First-principles data

RPBE ΔSCF on r2SCAN+rVV10 geometries predicts that a surface Mo atom (bonded to 10 Mo, and to Hf and I of the adsorbate; level with the adsorbate-free surface's top heavy atom; one of 4 alike) beside intact adsorbed HfI4 on clean Mo(110) (coverage 0.89 per nm²) (remark: its lab check passed, but had no case like this; partly dissociated, with a bond stretched by over 18%) has a core-level Mo 3d5/2 binding energy (from the Fermi level, calibrated to one measured line) of 227.65 eV and a core-level Mo 3d5/2 binding-energy shift (relative to the substrate's own line) of -0.25 eV.